DFT results

Q: What does transition-state theory on rev-vdW-DF2//r2SCAN+rVV10 give for the reaction Hf(NMe2)4 → HfC8H24N4(H)* (in which the surface's O-H bond parts, with what it took from the surface in brackets; Hf(NMe2)4 = tetrakis(dimethylamido)hafnium) at a full inhibitor layer of (3-aminopropyl)triethoxysilane (bound by APTES + H* → SiC7H18NO2* + C2H6O; 1.7 per nm²), less one molecule per cell, on amorphous HfO2 with 6.7 OH per nm² (1.19 nm² cell, gas at 10 Pa) (remark: not checked against measurements; from a constrained structure, not a true saddle; one patch of a glass that a learned potential made; the product can fall back, so it assumes a further step that takes 1 s; the reference layer relaxed to a lower form; with estimated vibrations)?
A: The log10 of the net rate per site in s⁻¹, ignoring competing reactions (150 °C) is 1.0, the log10 of the net rate per site in s⁻¹, ignoring competing reactions (250 °C) is -3.2 and the log10 of the net rate per site in s⁻¹, ignoring competing reactions (350 °C) is -6.0.

Task: estimate the transition-state theory on rev-vdW-DF2//r2SCAN+rVV10 result for tetrakis(ethylmethylamido)hafnium adsorbed on (0001) surface of ruthenium with all fcc hollow sites occupied by hydrogen atoms (1.01 nm² cell) (remark: not checked against measurements; another reaction may be faster; crowded by its periodic images).
Answer: Arrhenius activation energy of molecular desorption (250 °C) 0.98 eV, log10 of the rate constant of molecular desorption in s⁻¹ (150 °C) 7.7, log10 of the rate constant of molecular desorption in s⁻¹ (250 °C) 9.9, log10 of the rate constant of molecular desorption in s⁻¹ (350 °C) 11.4 and log10 of the rate constant of molecular desorption in s⁻¹ (450 °C) 12.5

Task: estimate the optB88-vdW//r2SCAN+rVV10 result for the reaction F* + MoCl5 → Cl* + MoFCl4 on F-terminated TiN(111) (a full F monolayer on the sites of the next N layer) (0.93 nm² cell) (remark: r2SCAN+rVV10 missed its lab check on barriers; an approximate top, which may be no true saddle).
Answer: activation barrier (from the adsorbed state) 1.13 eV and transition-state energy (relative to the separated reactants) 0.37 eV

Task: estimate the transition-state theory on optB88-vdW//r2SCAN+rVV10 result for MoCl5 adsorbed on alpha-cristobalite SiO2(101) with 4.9 surface OCH3 sites/nm² (1.63 nm² cell) (remark: not checked against measurements).
Answer: Arrhenius activation energy of molecular desorption (250 °C) 0.78 eV, log10 of the rate constant of molecular desorption in s⁻¹ (150 °C) 8.4, log10 of the rate constant of molecular desorption in s⁻¹ (250 °C) 10.2, log10 of the rate constant of molecular desorption in s⁻¹ (350 °C) 11.4 and log10 of the rate constant of molecular desorption in s⁻¹ (450 °C) 12.2